crystal & system & method & remark & result \\
\hline
atomic Cl adsorbed on fluorinated monoclinic ZrO2(001), with 7.5 bridging F per nm² & at an adsorbate coverage of 0.93 per square nanometre & HSE06-D3//r²SCAN+rVV10 & not checked against measurements & adsorption energy, negative when adsorption is favourable -0.94 eV; Ead referenced to 0.5 Cl2 0.37 eV \\
BH2F* on Ir(211) & - & RPBE//rev-vdW-DF2 & the same calculation in rev-vdW-DF2 missed its lab check; a bond is so stretched that an adsorbate may be little more than its pieces; some starts fell apart, so it may be short-lived & surface binding energy of the adsorbate, Eb (negative if bound) -0.75 eV; formation energy w.r.t. BH3(g) + HF(g) + H2(g) -2.07 eV \\
adsorbed CH3NCNCH3 on Si-terminated CoSi2(111) & - & RPBE//rev-vdW-DF2 & the same calculation in rev-vdW-DF2 missed its lab check & surface binding energy of the adsorbate, Eb (negative if bound) -1.29 eV; formation energy w.r.t. CH4(g) + NH3(g) + H2(g) 4.42 eV \\
adsorbed SiI4 on amorphous SiO2 at an OH coverage of 4.1 groups per nm² & not dissociated, surface concentration 0.69E14 cm-2 & r²SCAN+rVV10 & this method missed its lab check; one small patch, and a learned potential made the glass; the surface is metastable, as it has a lower form & adsorption energy, negative when adsorption is favourable -0.79 eV \\
adsorbed CH3CCH on Si-terminated Mo5Si3(110) & - & RPBE//rev-vdW-DF2 & the same calculation in rev-vdW-DF2 missed its lab check & surface binding energy of the adsorbate, Eb (negative if bound) -1.80 eV; formation energy (reference species: CH4(g), H2(g)) 3.17 eV \\
adsorbed CO on Ru(0001) with preadsorbed Cl at 5.9 atoms/nm² & cell cross-section 1.02 nm^2 & rev-vdW-DF2 & this method missed its lab check on clean surfaces & surface binding energy of the adsorbate, Eb (negative if bound) -1.96 eV; adsorption energy relative to that on the clean surface (positive = destabilized) 0.07 eV \\
CH3CHO* on Co(0001) & - & rev-vdW-DF2 & this method missed its lab check & surface binding energy of the adsorbate, Eb (negative if bound) -0.97 eV; formation energy w.r.t. CH4(g) + H2O(g) + H2(g) 1.58 eV \\
CF2 adsorbed on aminated monoclinic HfO2(001), with 3.8 bridging NH2 and 3.8 bridging OH per nm² & not dissociated, surface concentration 0.95E14 cm-2 & ωB97M-V//r²SCAN+rVV10 & not checked against measurements; the surface is metastable, as it has a lower form; at best metastable, as a reacted form is lower in r2SCAN+rVV10; a bond of the surface opens & adsorption energy, negative when adsorption is favourable -1.32 eV \\